DFT results

| Compound | Space group | Method | Result |
|---|---|---|---|
| rhombohedral cadmium mercury beryllium telluride CdHg$_2$Be$_2$Te$_5$ | R3m | r2SCAN meta-GGA | crystallographic density D$_x$ 6.447 g cm⁻³; mean NN distance 2.627 angstrom; lattice constant a 4.359 angstrom; c-axis lattice parameter 54.92 angstrom; avg. NN distance at the Be site (4 neighbors) 2.573 angstrom |
| cubic intermetallic MgPt$_6$Cu | Fm$\bar{3}$m | r2SCAN meta-GGA | crystallographic density D$_x$ 17.64 g cm⁻³; mean NN distance 2.756 angstrom; lattice constant a 7.796 angstrom; avg. NN distance at the Cu site (12 neighbors) 2.756 angstrom |